{"formula": "cubic perovskite CsCdF3", "sg": "Pm-3m", "case": "-1% biaxial strain in the (001) plane", "xc": "PBEsol", "calculated smallest valence-to-conduction band gap at the same k-point [eV]": 4.398}
{"formula": "GeTiO4", "sg": "I41md", "case": "using the GeSiO4 cell parameters", "xc": "PBE", "calculated smallest valence-to-conduction band gap at the same k-point [eV]": 1.672}